- Al-Ni compound Al<sub>3</sub>Ni (Pnma), Ni_Al–V_Al defect complex: RPBE (remark: the same calculation in r2SCAN missed its lab check on diffusion in compounds; its lowest form is Ni vacancy plus 2 × Ni on Al's site; a lower path may exist) activated-state energy for defect transport in the b direction, measured from the unreconstructed structure 0.87 eV, migration energy E<sub>m</sub> (∥ c) 1.08 eV, activation energy for diffusion along c (formation + migration), stoichiometric crystal at 300 °C 3.20 eV, E<sub>m</sub> (∥ c) from the lowest metastable minimum on the path 0.74 eV, energy of the saddle point for c-axis diffusion above the unreconstructed defect configuration 0.93 eV
- pentatungsten trisilicide (I4/mcm), tungsten self-interstitial (W<sub>i</sub>): r2SCAN meta-GGA (remark: this method missed its lab check on diffusion in compounds; its lowest form is W on Si's site plus Si interstitial; a lower path may exist) energy of the saddle point for c-axis diffusion above the unreconstructed defect configuration 1.66 eV